Computed values

Compound  Symmetry  Case  Method  Remark  Result
CaGeCl4  P4/nmm  -  HSE06@PBE  -  computed band gap 4.11 eV
protoenstatite (magnesium metasilicate)  -  (010)-plane biaxial strain: -3%  LDA  -  longest distance from Mg to its first shell of neighbours 2.249 Å; strain normal to the (010) plane 3.096 %
Ge3Si  P-6m2  +2% uniaxial strain along [0001], other dimensions held  LDA  -  energy relative to the unstrained cell 4.680 meV/atom; uniaxial stress, positive in tension 3.380 GPa
ordered Hf0.5Zr0.5N  P4/mmm  -  r2SCAN  -  volume 11.8 Å³ per atom
GaAl6P7  R3m  -  MACE-MPA-0 (machine-learned potential)  -  shear modulus (Hill average) 43.73 GPa; Young's modulus (Hill average) 113.5 GPa; elastic constant C11 163.7 GPa; elastic constant C12 64.85 GPa; elastic constant C13 52.24 GPa; elastic constant C33 174.3 GPa
Pb4SeS3  Pm-3m  -  PBEsol  -  lattice constant a 5.961 Å; density 7.869 g/cm³; mean distance to the nearest neighbour 2.981 Å
Al6PAs5  Pm  (001)-plane biaxial strain: -4.5%  PBEsol  -  volume 21.0 Å³ per atom
6R-tantalum disulfide  -  R3m configuration 2 prior to optimization  LDA (VWN)  doubtful: it includes the strain energy of another functional's geometry  energy relative to the trigonal prismatic (2H) structure 3.38 meV/atom